DFT results

When Ti on Hf's site next to interstitial H in HfO2 [Pca21] (charge 0, spin 1/2, about C1 symmetry, nucleus: Ti with 7 O at 2.08 to 2.34 Å and 1 H at 2.30 Å, part of the defect and with the most spin) is calculated with r2SCAN on HSE06 geometries (remark: transition-metal guests' couplings missed their lab check; the electron may be partly the host's own; the orbital term is left out, and may be large; in a test radical the isotropic part was over 25% off the all-electron value), the A_dip(⁴⁷Ti) (A∥ = A_iso + 2A_dip) is 16.4 MHz.
When a nearest-neighbor P_{Si}–Ti_{Si} pair in 4H-SiC [P6_3mc] (4H polytype, charge 0, spin 1/2, on the quasi-cubic site of Si and the quasi-cubic site of Si, about C1 symmetry, nucleus: Ti with 4 C at 2.02 to 2.11 Å, part of the defect and with the most spin) is calculated with HSE06 (remark: transition-metal guests' couplings missed their lab check; the orbital term is left out, and may be large), the A_dip(⁴⁷Ti) (A∥ = A_iso + 2A_dip) is 12.4 MHz.
We ran r2SCAN on HSE06 geometries on a nearest-neighbor Mg_{Ti}–V_{O} pair in rutile (TiO2) (charge -1, spin 1/2, about C1 symmetry, nucleus: Ti with 6 O at 1.92 to 2.00 Å, 3.58 Å from the atom with the most spin, mean of 2 alike) (remark: hardly checked against measurements for such a metal; the orbital term is left out, and may be large; in a test radical the isotropic part was over 25% off the all-electron value) and found that its A_dip(⁴⁷Ti) (A∥ = A_iso + 2A_dip) is -0.39 MHz.
We ran DD-PBE0 on HSE06 geometries on the point defect Ti_{C} in cubic diamond (C) (charge +1, spin 1/2, about C1 symmetry, nucleus: Ti with 12 C at 1.81 to 2.61 Å, part of the defect and with the most spin) (remark: transition-metal guests' couplings missed their lab check; the orbital term is left out, and may be large) and found that its A_dip(⁴⁷Ti) (A∥ = A_iso + 2A_dip) is -6.48 MHz.
When Al on Zr's site next to Ti on Hf's site in HfZrO4 [Pc] (polar orthorhombic phase, Hf and Zr in alternate (001) planes, charge -2, spin 1/2, about C1 symmetry, nucleus: Ti with 6 O at 2.02 to 2.20 Å, part of the defect and with the most spin) is calculated with HSE06 (remark: transition-metal guests' couplings missed their lab check; the orbital term is left out, and may be large), the A_dip(⁴⁷Ti) (A∥ = A_iso + 2A_dip) is 17.6 MHz.
When the point defect Ti_{Ga} in cubic GaAs (charge -1, spin 1, about Td symmetry, nucleus: Ti with 4 As at 2.54 Å, part of the defect and with the most spin) is calculated with PBEsol on HSE06 geometries (remark: transition-metal guests' couplings missed their lab check; the orbital term is left out, and may be large), the A_dip(⁴⁷Ti) (A∥ = A_iso + 2A_dip) is 0.00 MHz.
When Na on Mg's site next to Ti on Mg's site in MgO [Fm-3m] (charge -1, spin 1, about C2v symmetry, nucleus: Ti with 6 O at 2.13 to 2.20 Å, part of the defect and with the most spin) is calculated with PBEsol on HSE06 geometries (remark: transition-metal guests' couplings missed their lab check; the orbital term is left out, and may be large), the A_dip(⁴⁷Ti) (A∥ = A_iso + 2A_dip) is -6.96 MHz.
We ran HSE06 on a nearest-neighbor Si_{Hf}–Ti_{Hf} pair in zircon-type HfSiO4 (charge -1, spin 1/2, about Cs symmetry, nucleus: Ti with 7 O at 1.97 to 2.21 Å, part of the defect and with the most spin) (remark: transition-metal guests' couplings missed their lab check; the orbital term is left out, and may be large) and found that its A_dip(⁴⁷Ti) (A∥ = A_iso + 2A_dip) is 16.7 MHz.